Computed values

Crystal; Symmetry; Method; Result; measured
CdZn₃Se₄; P4̄3m, no. 215; r²SCAN; "frequency of the strongest Raman-active phonon 56 cm^-1; area % of the strongest Raman peak 74; differential Raman cross section per unit volume of the strongest line 240 ×10⁻⁹ per cm per sr; total Raman efficiency S_tot 320 ×10⁻⁹ per cm per sr; average electronic contribution to the dielectric constant 6.46"; -
TbBS₃; Pna2₁, no. 33; r²SCAN; "frequency of the strongest Raman-active phonon 423 cm^-1; area % of the strongest Raman peak 15; differential Raman cross section per unit volume of the strongest line 220 ×10⁻⁹ per cm per sr; total Raman efficiency S_tot 1500 ×10⁻⁹ per cm per sr; average electronic contribution to the dielectric constant 6.24"; -
C₆H₄MoN₆O₈Zn₂; I4̄2m, no. 121; r2SCAN+rVV10 and r2SCAN; "frequency of the strongest Raman-active phonon 68 cm^-1; area % of the strongest Raman peak 22; differential Raman cross section per unit volume of the strongest line 180 ×10⁻⁹ per cm per sr; total Raman efficiency S_tot 800 ×10⁻⁹ per cm per sr; average electronic contribution to the dielectric constant 2.41"; -
CsHgBr₃; P3₁21, no. 152; r2SCAN+rVV10 and r2SCAN; "frequency of the strongest Raman-active phonon 141 cm^-1; area % of the strongest Raman peak 68; differential Raman cross section per unit volume of the strongest line 5000 ×10⁻⁹ per cm per sr; total Raman efficiency S_tot 7400 ×10⁻⁹ per cm per sr; average electronic contribution to the dielectric constant 3.99"; -
W3Se4S2; P-6m2; r2SCAN+rVV10 and r2SCAN; "frequency of the strongest Raman-active phonon 254 cm^-1; area % of the strongest Raman peak 47; differential Raman cross section per unit volume of the strongest line 1800 ×10⁻⁹ per cm per sr; total Raman efficiency S_tot 3700 ×10⁻⁹ per cm per sr; average electronic contribution to the dielectric constant 10.92"; -
LiZn(CO3)(OH); Pmn21; r²SCAN; "frequency of the strongest Raman-active phonon 3463 cm^-1; area % of the strongest Raman peak 26; differential Raman cross section per unit volume of the strongest line 45 ×10⁻⁹ per cm per sr; total Raman efficiency S_tot 170 ×10⁻⁹ per cm per sr; average electronic contribution to the dielectric constant 2.50"; -
perovskite NdRhO₃; Pnma, no. 62; r²SCAN; "frequency of the strongest Raman-active phonon 320 cm^-1; area % of the strongest Raman peak 23; differential Raman cross section per unit volume of the strongest line 1000 ×10⁻⁹ per cm per sr; total Raman efficiency S_tot 4600 ×10⁻⁹ per cm per sr; average electronic contribution to the dielectric constant 9.13"; -
Cs₃VO(CO₃)(O₂)₂; Cm, no. 8; r²SCAN; "frequency of the strongest Raman-active phonon 488 cm^-1; area % of the strongest Raman peak 14; differential Raman cross section per unit volume of the strongest line 49 ×10⁻⁹ per cm per sr; total Raman efficiency S_tot 340 ×10⁻⁹ per cm per sr; average electronic contribution to the dielectric constant 2.66"; -
BiSiF₇; P2₁, no. 4; r²SCAN; "frequency of the strongest Raman-active phonon 157 cm^-1; area % of the strongest Raman peak 12; differential Raman cross section per unit volume of the strongest line 16 ×10⁻⁹ per cm per sr; total Raman efficiency S_tot 130 ×10⁻⁹ per cm per sr; average electronic contribution to the dielectric constant 2.42"; -
Li2In2GeS6; Cc; r²SCAN; "frequency of the strongest Raman-active phonon 397 cm^-1; area % of the strongest Raman peak 13; differential Raman cross section per unit volume of the strongest line 380 ×10⁻⁹ per cm per sr; total Raman efficiency S_tot 3000 ×10⁻⁹ per cm per sr; average electronic contribution to the dielectric constant 4.79"; -
ZnAlON; Pca2₁, no. 29; r²SCAN; "frequency of the strongest Raman-active phonon 667 cm^-1; area % of the strongest Raman peak 11; differential Raman cross section per unit volume of the strongest line 12 ×10⁻⁹ per cm per sr; total Raman efficiency S_tot 110 ×10⁻⁹ per cm per sr; average electronic contribution to the dielectric constant 4.11"; -
ZnBeSe₂; Pmc2₁, no. 26; r²SCAN; "frequency of the strongest Raman-active phonon 195 cm^-1; area % of the strongest Raman peak 34; differential Raman cross section per unit volume of the strongest line 180 ×10⁻⁹ per cm per sr; total Raman efficiency S_tot 520 ×10⁻⁹ per cm per sr; average electronic contribution to the dielectric constant 5.94"; -
Ba₃B₆O₁₁(OH)₂; Pc, no. 7; r²SCAN; "frequency of the strongest Raman-active phonon 3051 cm^-1; area % of the strongest Raman peak 10; differential Raman cross section per unit volume of the strongest line 13 ×10⁻⁹ per cm per sr; total Raman efficiency S_tot 130 ×10⁻⁹ per cm per sr; average electronic contribution to the dielectric constant 2.83"; -
orthorhombic lanthanum gallate; -; r²SCAN; "frequency of the strongest Raman-active phonon 105 cm^-1; area % of the strongest Raman peak 28; differential Raman cross section per unit volume of the strongest line 110 ×10⁻⁹ per cm per sr; total Raman efficiency S_tot 380 ×10⁻⁹ per cm per sr; average electronic contribution to the dielectric constant 4.63"; -
Ag₂BeGeS₄; I4̄, no. 82; r²SCAN; "frequency of the strongest Raman-active phonon 362 cm^-1; area % of the strongest Raman peak 49; differential Raman cross section per unit volume of the strongest line 4400 ×10⁻⁹ per cm per sr; total Raman efficiency S_tot 8900 ×10⁻⁹ per cm per sr; average electronic contribution to the dielectric constant 6.46"; -
chalcopyrite AgGaS2; I-42d; r²SCAN; "frequency of the strongest Raman-active phonon 289 cm^-1; area % of the strongest Raman peak 60; differential Raman cross section per unit volume of the strongest line 2400 ×10⁻⁹ per cm per sr; total Raman efficiency S_tot 4000 ×10⁻⁹ per cm per sr; average electronic contribution to the dielectric constant 6.25"; electronic permittivity 5.7 (chalcopyrite)
AgSiP; R3m, no. 160; r²SCAN; "frequency of the strongest Raman-active phonon 527 cm^-1; area % of the strongest Raman peak 44; differential Raman cross section per unit volume of the strongest line 1400 ×10⁻⁹ per cm per sr; total Raman efficiency S_tot 3200 ×10⁻⁹ per cm per sr; average electronic contribution to the dielectric constant 11.82"; -
Cu₃PSe₂S₂; Pmn2₁, no. 31; r²SCAN; "frequency of the strongest Raman-active phonon 288 cm^-1; area % of the strongest Raman peak 37; differential Raman cross section per unit volume of the strongest line 29000 ×10⁻⁹ per cm per sr; total Raman efficiency S_tot 79000 ×10⁻⁹ per cm per sr; average electronic contribution to the dielectric constant 10.19"; -
CaCu5-type ThIr₅; -; r²SCAN; frequency of the strongest Raman-active phonon 84 cm^-1; -
Ta₁₂MoO₃₃; C2, no. 5; r²SCAN; "frequency of the strongest Raman-active phonon 927 cm^-1; area % of the strongest Raman peak 11; differential Raman cross section per unit volume of the strongest line 190 ×10⁻⁹ per cm per sr; total Raman efficiency S_tot 1700 ×10⁻⁹ per cm per sr; average electronic contribution to the dielectric constant 4.54"; -
Ba₂CaWO₆ (barium calcium tungstate); I4/m, no. 87; r²SCAN; "frequency of the strongest Raman-active phonon 829 cm^-1; area % of the strongest Raman peak 28; differential Raman cross section per unit volume of the strongest line 140 ×10⁻⁹ per cm per sr; total Raman efficiency S_tot 510 ×10⁻⁹ per cm per sr; average electronic contribution to the dielectric constant 4.17"; -
Mg4B6O12S; I-43m; r²SCAN; "frequency of the strongest Raman-active phonon 375 cm^-1; area % of the strongest Raman peak 23; differential Raman cross section per unit volume of the strongest line 3.6 ×10⁻⁹ per cm per sr; total Raman efficiency S_tot 15 ×10⁻⁹ per cm per sr; average electronic contribution to the dielectric constant 2.84"; -
Ca₈N₄Se; F4̄3m, no. 216; r²SCAN; "frequency of the strongest Raman-active phonon 332 cm^-1; area % of the strongest Raman peak 34; differential Raman cross section per unit volume of the strongest line 7900 ×10⁻⁹ per cm per sr; total Raman efficiency S_tot 23000 ×10⁻⁹ per cm per sr; average electronic contribution to the dielectric constant 7.85"; -
tri-alpha-PbO2-type zinc tantalate; -; r²SCAN; "frequency of the strongest Raman-active phonon 714 cm^-1; area % of the strongest Raman peak 10; differential Raman cross section per unit volume of the strongest line 130 ×10⁻⁹ per cm per sr; total Raman efficiency S_tot 1300 ×10⁻⁹ per cm per sr; average electronic contribution to the dielectric constant 5.04"; -
Mg₂InVO₆; R3, no. 146; r²SCAN; "frequency of the strongest Raman-active phonon 265 cm^-1; area % of the strongest Raman peak 20; differential Raman cross section per unit volume of the strongest line 760 ×10⁻⁹ per cm per sr; total Raman efficiency S_tot 3700 ×10⁻⁹ per cm per sr; average electronic contribution to the dielectric constant 5.04"; -
YZn5; P6/mmm; r²SCAN; frequency of the strongest Raman-active phonon 145 cm^-1; -
C15 HfZn₂; Fd3̄m, no. 227; r²SCAN; frequency of the strongest Raman-active phonon 116 cm^-1; -
BaMo₂O₅(SeO₃)₂; Cmc2₁, no. 36; r²SCAN; "frequency of the strongest Raman-active phonon 969 cm^-1; area % of the strongest Raman peak 14; differential Raman cross section per unit volume of the strongest line 260 ×10⁻⁹ per cm per sr; total Raman efficiency S_tot 1800 ×10⁻⁹ per cm per sr; average electronic contribution to the dielectric constant 3.73"; -
Ba2ZnPN; P21/m; r2SCAN+rVV10 and r2SCAN; "frequency of the strongest Raman-active phonon 542 cm^-1; area % of the strongest Raman peak 18; differential Raman cross section per unit volume of the strongest line 930 ×10⁻⁹ per cm per sr; total Raman efficiency S_tot 5300 ×10⁻⁹ per cm per sr; average electronic contribution to the dielectric constant 7.92"; -
WMoSe₄; P6̄m2, no. 187; r2SCAN+rVV10 and r2SCAN; "frequency of the strongest Raman-active phonon 253 cm^-1; area % of the strongest Raman peak 55; differential Raman cross section per unit volume of the strongest line 2400 ×10⁻⁹ per cm per sr; total Raman efficiency S_tot 4400 ×10⁻⁹ per cm per sr; average electronic contribution to the dielectric constant 12.30"; -
chalcopyrite CuGaS2; I-42d; r²SCAN; "frequency of the strongest Raman-active phonon 310 cm^-1; area % of the strongest Raman peak 62; differential Raman cross section per unit volume of the strongest line 5600 ×10⁻⁹ per cm per sr; total Raman efficiency S_tot 9200 ×10⁻⁹ per cm per sr; average electronic contribution to the dielectric constant 7.43"; electronic permittivity 6.15 (chalcopyrite)
ZnGeSe₂; P3m1, no. 156; r2SCAN+rVV10 and r2SCAN; "frequency of the strongest Raman-active phonon 52 cm^-1; area % of the strongest Raman peak 69; differential Raman cross section per unit volume of the strongest line 30000 ×10⁻⁹ per cm per sr; total Raman efficiency S_tot 44000 ×10⁻⁹ per cm per sr; average electronic contribution to the dielectric constant 10.62"; -